Calculated properties

rhombohedral Cd3HgSe2Te2 in No. 160, -2% biaxial strain in the (10-10) plane
functional: HSE06
ε⊥ (normal to the (10-10) plane): 2.004 %

rhombohedral C3MoNTi3 in No. 160, -1.5% biaxial strain in the (10-10) plane
functional: r²SCAN
ε⊥ (normal to the (10-10) plane): 0.869 %

HfTi2Cr2N5 in R3m, -3.6% biaxial strain in the (10-10) plane
functional: r²SCAN
ε⊥ (normal to the (10-10) plane): 2.299 %

rhombohedral stannic sulfide (SnS2) in No. 166, +1.5% biaxial strain in the (10-10) plane
functional: r2SCAN+D3(BJ)
ε⊥ (normal to the (10-10) plane): -0.499 %